First-principles data

At the r2SCAN-L level, Cd6Si2N (Fm-3m) (lattice parameters set to Mg6Si2N values) shows a calculated bandgap energy of 0.00 eV.

At the BEEF-vdW level, CaBi2HfO6 (calcium bismuth hafnium oxide) (R3) shows a calculated bandgap energy of 3.22 eV.

At the HSE03 level, VIrGa intermetallic (I4mm) shows a calculated bandgap energy of 0.00 eV.

According to r2SCAN, ordered RbNaSe0.5Te0.5 (P4mm) has a calculated bandgap energy of 2.45 eV.

According to HSE06, YGe2NbO8 (I-4) has a calculated bandgap energy of 4.50 eV.

At the HSEsol level, HfPt2Ga intermetallic (P63/mmc) shows a calculated bandgap energy of 0.00 eV.

According to GW (G0W0@PBE), ordered MgS0.5Se0.5 (R-3m) (+1% (0001) biaxial strain) has a calculated bandgap energy of 3.30 eV.

According to OFR2, La2AgGa3 intermetallic (P3m1) (P = 1.5 GPa) has a calculated bandgap energy of 0.00 eV.

According to r2SCAN, ordered In0.5Ga0.5P0.25As0.75 (P3m1) (uniaxial strain ∥ [0001]: +2.4%) (remark: doubtful: the gap is so narrow that the bands may be crossed or inverted) has a calculated bandgap energy of 0.02 eV.

According to HSE06, ordered Si0.5Sn0.375Ge0.125 (P1) has a calculated bandgap energy of 0.79 eV.

At the HSE06 level, hexagonal digallium trisulfide (+2% (0001) biaxial strain) shows a calculated bandgap energy of 2.91 eV. When unstrained Ga2S3 (Cc) is measured, the band gap is 2.8 eV.

At the LDA level, ordered Ga0.2Al0.8As0.8Sb0.2 (Imm2) (lattice parameters set to InAl4As4Sb values) shows a calculated bandgap energy of 0.78 eV.

According to HSE06, HgGaAlS3Se (P1) (-3% biaxial (010) strain at constant perpendicular cell length) has a calculated bandgap energy of 2.64 eV.

According to r2SCANh, Cs2NaInI4 (cesium sodium indium iodide) (P2/m) (+1% (001) biaxial strain) has a calculated bandgap energy of 3.51 eV.

At the PBEsol+U level, NiP2O6 (C2/m) (on the lattice of NiV2O6) shows a calculated bandgap energy of 1.55 eV.

According to N12-SX, L1₁-ordered PtCu (P = 9 GPa) has a calculated bandgap energy of 0.00 eV.